DFT (PBE) run on NbTi3Si3Ge (Pm, #6) (remark: doubtful: it includes the strain energy of another functional's geometry) finished: formation energy from the elements = -0.45 eV atom⁻¹
DFT (PBEsol) run on W2IrCo5 (Amm2, #38) finished: V/N = 11.8 Å^3/atom
MACE-MPA-0 (machine-learned potential) run on zinc blende CuCl (F-43m, #216) finished: G_VRH = 9.35 GPa, VRH Young's modulus = 25.85 GPa, elastic stiffness coefficient c11 = 44.16 GPa, elastic stiffness coefficient c12 = 32.70 GPa, elastic stiffness coefficient c44 = 12.99 GPa, ν_H = 0.382 [lab value: shear modulus = 8.9 GPa, Young's modulus = 24.8 GPa, C11 = 45.4 GPa (cubic, single crystal, 298 K), C12 = 36.2 GPa (sphalerite, 300 K), C44 = 15.7 GPa (cubic ZnS structure), Poisson's ratio = 0.396 (zincblende, Hill average from single-crystal stiffnesses, ultrasonic pulse)]
DFT (PBE) run on Sc3YGa2N6 (Cm, #8) finished: hole conductivity effective mass (directional harmonic mean) = 0.884 mₑ